Computed values

O interstitial in 4:2:3 (In:Ga:Zn) amorphous In-Ga-Zn oxide, at a site where it rests at charge 0 as a peroxide ion, with O bonded to Ga at 1.96 Å, Zn at 2.07 Å, and O bonded to Zn at 2.19 Å, In at 2.29 Å, In at 2.37 Å, Fermi level at the conduction band minimum, against ½O2 / HSE06 (relaxed in HSE06) (remark: a learned potential made the glass; not checked against measurements, and a related check on crystals missed; one site in one model) / energy of formation for charge state -2 -0.18 eV
interstitial H near the interface of HfSiO4 on Si(001), 0.1 Å into the Si from interface 2, the lower (001) face of Si against HfSiO4, bonded to 1 O at charge +1, bonded to 1 Si at charge -1, Fermi level at the VBM of Si, against H2 molecules / r²SCAN (remark: one site in one model; not checked against measurements) / formation energy for a defect charge of +1 0.68 eV
HfH(cyclo[CCHCHCHCH])(NH)Cl adsorbed on Hf/N-terminated HfN(100) / optB88-vdW//rev-vdW-DF2 (remark: the same calculation in rev-vdW-DF2 missed its lab check) / E_form (ref. Hf(s), CH4(g), HCl(g), NH3(g), H2(g)) -0.96 eV
B on Si's site near the interface of pseudomorphic Si0.75Ge0.25 on Si(001), 2.0 Å into the Si from interface 1, at a site bonded to 4 Si, Fermi level at the VBM of Si0.75Ge0.25, against α-rhombohedral B and Si / HISS (remark: one site in one model; not checked against measurements) / formation energy for a defect charge of -1 1.38 eV